Simulation summary

BaLaPd₂Ga₂ [P3̄m1], Co dopant on a Pd site (Co_Pd), 1 out of 8 by GGA-PBEsol → density of electronic states g(E) within roughly 0.4 eV on either side of the Fermi level 0.780 states/eV per atom
Sc₂Ta₃C₄ [C2/m] by r²SCAN → density of electronic states g(E) within roughly 0.4 eV on either side of the Fermi level 0.289 states/eV per atom
MnNi₅, (101̄0)-oriented film, t_film ≈ 7 Å, surface ∥ parent {11-20}_hex, Pt replacing the outermost Ni by MS-B86bl → density of electronic states g(E) within roughly 0.2 eV on either side of the Fermi level 1.051 states/eV per atom, spin polarisation of the electronic states near the Fermi level -37.62 %, largest local magnetic moment (spin contribution) 3.577 μB
silver sulphite(001) surface [P2₁/c], 9.4 Å thin film by WC (remark: doubtful: it includes the strain energy of another functional's geometry) → specific surface energy 0.34 J/m2
Mn₂Ga₂Si [P3̄m1] by SevenNet-0 (machine-learned potential) → elastic constant C44 28.26 GPa, polycrystalline Poisson's ratio ν (Hill average) 0.373, longitudinal acoustic velocity (polycrystalline average) 4.392 km/s, speed of sound (shear waves, polycrystal) 1.977 km/s, Debye temperature from elastic constants 274.5 K
Hf₂PdSi₂ [C2/m], Al dopant on a Si site (Al_Si) (next to 5 Hf, 3 Pd and 1 Si), 1 out of 12 by r²SCAN → a 10.17 Å, lattice constant b 3.935 Å, c lattice constant 9.446 Å, mean dopant-site bond length (CN = 9) 2.679 Å, change in cell volume per atom 0.695 %
SrZn₂Sn₂(100) surface [P2₁/m], 9.4 Å thin film by HSEsol → calculated band gap 0.00 eV
Au₂SnBi(001) surface [Pmmn], 7.8 Å thin film by r²SCAN → density of electronic states g(E) within roughly 0.2 eV on either side of the Fermi level 0.370 states/eV per atom
C14 Laves phase ScTc2 [P63/mmc], Mg substituting for Sc, 1 in 12 by HSE03 → density of electronic states g(E) within roughly 0.4 eV on either side of the Fermi level 0.655 states/eV per atom
orthorhombic zinc silicon nitride, Ge dopant on a N site (Ge_N) (site 2 of 2), 1 out of 16 by TASK → M_tot per cell 0.995 μB, largest local magnetic moment (spin contribution) 0.312 μB
V2AuS4 [Imm2], neutral S vacancy (4-fold site), 35-atom cell by GGA-PBEsol → density of electronic states g(E) within roughly 0.4 eV on either side of the Fermi level 0.566 states/eV per atom, spin polarisation of the electronic states near the Fermi level -2.14 %, M_tot per cell 0.537 μB, largest local magnetic moment (spin contribution) 0.183 μB
Fe₄Co [Fmmm] by GGA-PBEsol → atomic volume 10.9 Å³ per atom